Simulation summary

transition-state theory on r2SCAN+rVV10 gives HfI4 adsorbed on methylated amorphous SiO2 with 2.8 Si-CH3/nm² and 1.4 OH/nm² (model of SiOCH) (A = 1.45 nm² per cell) (remark: not checked against measurements; one patch of a glass that a learned potential made; the slab may have a lower form) an Arrhenius desorption activation energy of the intact molecule at 250 °C of 0.81 eV, a log₁₀ of the Arrhenius prefactor for desorption of the intact molecule, in s⁻¹, at 250 °C of 17.8, a log10(k_des/s⁻¹) for molecular desorption at 150 °C of 8.1, a log10(k_des/s⁻¹) for molecular desorption at 250 °C of 10.0, a log10(k_des/s⁻¹) for molecular desorption at 350 °C of 11.2 and a log10(k_des/s⁻¹) for molecular desorption at 450 °C of 12.1.